DFT results

compound & case & theory & remark & result \\
\hline
bare 4H-SiC(11-20) & surface C atom (bonded to 3 Si, and to C of the adsorbate; 0.1 Å above the adsorbate-free surface's top heavy atom) beside intact adsorbed acetic acid, θ = 0.93 nm⁻² & PBEsol ΔSCF on r2SCAN+rVV10 geometries & at best metastable, as a reacted form is lower & C 1s core-level binding energy (CLBE, from the surface's pre-adsorption vacuum level, aligned to one measured peak) 289.21 eV; XPS chemical shift of C 1s from the substrate component 1.11 eV \\
COOH adsorbed on Ir(111) precovered with 1.9 (Cp) per nm² & 1.61 nm² cell & rev-vdW-DF2 & the layer has a lower arrangement that the search missed & q_ads (Bader) -0.35 e; Δφ on adsorption 0.11 eV; highest-frequency harmonic mode of the adsorbate 3508 cm⁻¹ \\
amorphous indium gallium oxide with an atomic In:Ga ratio of 3:1 & O atom (bonded to 3 In; 3.21 Å from the defect) at interstitial H (charge -1; as H on metal; nearest metals Ga at 1.6 Å, Ga at 2.9 Å, In at 2.9 Å, In at 3.0 Å and Ga at 3.2 Å) & r2SCAN meta-GGA & not checked against measurements; a learned potential made the glass; usually not the lowest form at this charge; without the cell's charged background, about 0.2 eV higher per unit of positive charge; with the core hole its sign may differ & initial-state O 1s core-level binding energy shift relative to the O average in the defect-free film -0.44 eV; initial-state O 1s core-level binding energy shift relative to the same atom in the defect-free structure 0.00 eV \\
bare monoclinic ZrO2(-111) & F atom (bonded to Zr of the surface) of reacted SF4 (split into F3S (on O and Zr) and F (on Zr)), coverage 0.75 per nm² & HSE06 ΔSCF on r2SCAN+rVV10 geometries & its lab check passed, but had no case like this; other products may be lower & F 1s core-level binding energy (CLBE, from the surface's pre-adsorption vacuum level, aligned to one measured peak) 689.04 eV \\